Simulation summary

TaVSe₅ (tantalum vanadium selenide) (space group Pm), 9 GPa by LDA => average volume per atom 18 Å^3/atom